| formula | method | result |
|---|---|---|
| AlBr2Cl adsorbate on γ-phase TiAl(110) with Al termination | rev-vdW-DF2 | shortest Al–Ti bond length between adsorbate and surface 2.68 Å; shortest bond from adsorbate Al to surface Al 2.77 Å; shortest Br–Al bond length between adsorbate and surface 2.69 Å; shortest Cl–Al bond length between adsorbate and surface 2.37 Å; internal Al-Br bond length of the adsorbate 2.45 Å; internal Al-Cl bond length of the adsorbate 2.37 Å |
| Al(C2H5)I2/Al3Ti(110) (Al-terminated) | rev-vdW-DF2 | shortest Al–Ti bond length between adsorbate and surface 2.75 Å; shortest bond from adsorbate Al to surface Al 2.95 Å; shortest I–Al bond length between adsorbate and surface 2.71 Å; internal Al-C bond length of the adsorbate 2.00 Å; d(C–C) in the adsorbate 1.53 Å; maximum Al–I bond distance in the adsorbate 3.00 Å |